Computed values

Compound	Symmetry	System	Method	Remark	Result	experimental value
cubic Laves phase CaIr2	-	-	r²SCAN	-	average DOS within approximately ±0.2 eV of the Fermi level 0.902 states/eV per atom	-
Au1 Cu3 Ge4	P2/m	fixed AuCu3Sn4 cell	GGA-PBE	-	average DOS within approximately ±0.2 eV of the Fermi level 0.428 states/eV per atom	-
Li2 O1 Se1	P6_3mc	-	GGA-PBE	-	average DOS within approximately ±0.2 eV of the Fermi level 0.225 states/eV per atom	-
D023 Pd3Tl	-	+1.5% (110) biaxial strain, out-of-plane dimension fixed	GGA-PBEsol	doubtful	average DOS within approximately ±0.2 eV of the Fermi level 0.366 states/eV per atom	-
hcp Cd	P63/mmc	-	revPBE	-	average DOS within approximately ±0.2 eV of the Fermi level 0.361 states/eV per atom	-
In1 Na1 O1	P4/mmm	(001) biaxial strain, ε = +1.2%	DFT-LDA	-	average DOS within approximately ±0.2 eV of the Fermi level 0.214 states/eV per atom; Fermi velocity averaged over the Fermi surface 5.610 10⁵ m/s; E_strain 1.548 meV atom⁻¹; avg. in-plane stress (+ = tension) 1.281 GPa	-
NbSi4C3Ge2	P3m1	-	r²SCAN	-	average DOS within approximately ±0.2 eV of the Fermi level 0.343 states/eV per atom	-
WN	P63mc	+1.2% biaxial strain in the (10-10) plane	GGA-PBEsol	-	average DOS within approximately ±0.2 eV of the Fermi level 0.658 states/eV per atom; Fermi velocity averaged over the Fermi surface 4.045 10⁵ m/s; E_strain 4.780 meV atom⁻¹; avg. in-plane stress (+ = tension) 5.606 GPa	-
Ba2 O6 Ru1 Ti1	Amm2	-	WC	-	average DOS within approximately ±0.2 eV of the Fermi level 0.383 states/eV per atom; spin polarisation of the electronic states near the Fermi level 17.56 %	-
Cs1 Cu1 I3	P6_3/mmc	-	r²SCAN	-	average DOS within approximately ±0.2 eV of the Fermi level 0.719 states/eV per atom	-
hcp cobalt	-	-	WC	-	average DOS within approximately ±0.2 eV of the Fermi level 0.851 states/eV per atom; spin polarisation of the electronic states near the Fermi level -62.07 %; maximum local spin moment 1.582 μB	ordered moment 1.72 μB (for Co, 0 K, neutron diffraction)
ordered NbS1.5Se0.5	P3m1	(0001) biaxial strain, ε = +1%	PBE+D3(BJ)	-	average DOS within approximately ±0.2 eV of the Fermi level 0.900 states/eV per atom; E_strain 2.409 meV atom⁻¹; avg. in-plane stress (+ = tension) 2.152 GPa	-
B1 C1 Ga3 Pt3	Amm2	-	GGA-PBE	-	average DOS within approximately ±0.2 eV of the Fermi level 0.444 states/eV per atom	-
IrPb	P6/mmm	-	MS2	-	average DOS within approximately ±0.2 eV of the Fermi level 0.355 states/eV per atom	-
P2 Ru2 Y1	I4/mmm	under uniaxial strain of +1% in the [001] direction	GGA-PBE	-	average DOS within approximately ±0.2 eV of the Fermi level 0.380 states/eV per atom; E_strain 0.900 meV atom⁻¹; uniaxial stress (tension positive) 1.827 GPa	-
NbMoN2	P-3m1	+1.6% biaxial strain in the (0001) plane, other dimensions held	GGA-PBE	-	average DOS within approximately ±0.2 eV of the Fermi level 0.424 states/eV per atom; Fermi velocity averaged over the Fermi surface 5.569 10⁵ m/s; avg. in-plane stress (+ = tension) 10.88 GPa	-